First-principles data

1. Cd1 Mg4 Se1 Te4 (R-3m), neutral lithium interstitial (Li_i), vs. pure elements, 30 atoms/cell: DFT-PBEsol E_f -0.8 eV
2. Pt2S2SeTe (P3m1), neutral Pt interstitial, 24-atom cell, from the pure elements: rev-vdW-DF2 E_f 2.0 eV